Rb2LiBi in Cmcm, +1% biaxial strain in the (001) plane; r²SCAN (remark: without LO-TO splitting); highest phonon wavenumber at q = 0 (without LO–TO splitting): 408 cm⁻¹
TiSiO4 in P2/c, #13; PET-OMat-S (machine-learned potential) (remark: without LO-TO splitting); highest phonon wavenumber at q = 0 (without LO–TO splitting): 826 cm⁻¹
Sc3GeS2 in P-3m1, #164; PET-OMAD-S (machine-learned potential) (remark: without LO-TO splitting); highest phonon wavenumber at q = 0 (without LO–TO splitting): 328 cm⁻¹
In2NSb in P3m1, #156, at the lattice parameters of In2NAs; GGA-PBEsol (remark: without LO-TO splitting); highest phonon wavenumber at q = 0 (without LO–TO splitting): 530 cm⁻¹
In3Al3Sb2As4 in P3m1; r²SCAN (remark: without LO-TO splitting); highest phonon wavenumber at q = 0 (without LO–TO splitting): 368 cm⁻¹
Y2RuZn in P4/mmm; HSE (remark: without LO-TO splitting); highest phonon wavenumber at q = 0 (without LO–TO splitting): 204 cm⁻¹
AlNaSiSe4 in I-4, #82; r²SCAN (remark: without LO-TO splitting); highest phonon wavenumber at q = 0 (without LO–TO splitting): 422 cm⁻¹
SnCaNa2STe3 in Cm, #8, (100) in-plane biaxial strain of +3%; GGA-PBEsol (remark: without LO-TO splitting); highest phonon wavenumber at q = 0 (without LO–TO splitting): 306 cm⁻¹